Calculated properties

Within HSEsol, cubic AgNaTe (F-43m) is found to have a calculated least direct gap of 1.33 eV, a density of 5.44 g/cm³ and an energy above competing phases of 80 meV/atom.
Within r2SCAN+rVV10, hexagonal NbRbCl3 (P-6m2) is found to have a volume of 25.6 Å³ per atom.
Within r2SCAN meta-GGA, orthorhombic Au2PbBaCl4F2 (Cmm2) is found to have a volume of 24.3 Å³ per atom.
rhombohedral Al3Ni4Si (R3) was studied in DFT (PBE), where its formation energy equals -0.62 eV per atom.
orthorhombic LiCs2PO4 (Cmc2_1) was studied in r2SCAN meta-GGA, where its formation energy equals -2.45 eV per atom.
Within r2SCAN meta-GGA, LaIr3Si2 (Imma) is found to have a magnetic moment of 0.00 μB per atom.
Hf3Ta5Rh10Al2 (P4/mmm) was studied in DFT (PBE), where its density equals 13.17 g/cm³, its energy above competing phases equals 39 meV/atom, its cohesive energy equals 6.90 eV/atom and its states at Fermi level equals 0.61 per eV per atom.
orthorhombic Ce3Si2B12 (Cmmm) was studied in r2SCAN meta-GGA, where its largest atomic moment equals 0.98 μB, its magnetisation equals 0.00 T and its size of the spin polarisation at Fermi level equals 0.0 %.